DFT results

H-covered Ge(001)-2×1, with its top layer of Si, cell's unreacted Si-H bonds (14, held in place) around the step H* + H* → H2(g) (with both atoms from the first of two neighbouring top atoms that aren't dimerised (SiH-H and SiH-H); each site atom also has an outer H), 2.6 nm² cell | PBEsol Born charges (remark: not checked against measurements; rough, from few k-points) | summed infrared intensity of their stretches (before the step, field normal to the surface) 217 km/mol
hydroxylated α-Al2O3(0001), with 15.3 bridging OH per nm², cell's unreacted O-H bonds (19, held in place) around the step O-MoF5* + H2O → O-MoF4(OH)* + HF (earlier: MoF6 binds at O-H and loses F as HF), 1.4 nm² cell | PBEsol Born charges (remark: not checked against measurements; rough, from few k-points) | summed infrared intensity of their stretches (before the step, field normal to the surface) 244 km/mol
otherwise hydrogen-terminated Si(110) surface, cell's unreacted Si-H bonds (8, held in place) around the step SiH3Cl(g) → SiH3* + Cl* (at two bonded surface atoms (bare Si and bare Si)), lateral cell size 1.3 nm² | PBEsol Born charges (remark: not checked against measurements; rough, from few k-points) | summed infrared intensity of their stretches (before the step, field normal to the surface) 60 km/mol